Sc₂YAlN₄ [P4mm]
functional: PET-OMat-S (machine-learned potential)
lowest Γ-point phonon frequency excluding acoustic modes (imaginary reported as negative): -212.2 cm^-1

neptunium(IV) fluoride [I4₁/amd]
functional: GGA-PBEsol
lowest Γ-point phonon frequency excluding acoustic modes (imaginary reported as negative): -61.95 cm^-1